Simulation summary

LiN3Zr2 (space group #71) by r²SCAN → calculated band gap 1.03 eV
Ag5PdBr8 (space group I-4) by r2SCAN+rVV10 → calculated band gap 0.00 eV
O7Pu2Tl3 (space group #65) by HSE → calculated band gap 0.00 eV
As4CsIO6 (space group #191) by r2SCAN+rVV10 → calculated band gap 2.97 eV
Mg3MnSe4 (space group Pmn21) by HSE → calculated band gap 3.42 eV
CrO8W2Y (space group #13) by HSE → calculated band gap 0.77 eV
AgLaSe3Sr (space group #11) by r2SCAN+rVV10 → calculated band gap 1.52 eV
Ca8In2SiN4 (space group Ibam) by HSE → calculated band gap 0.44 eV